Calculated properties

crystal & space group & method & energy relative to the R-3m phase [meV/atom] \\
\hline
SiP & R3m & r2SCAN+rVV10 & 0.19 \\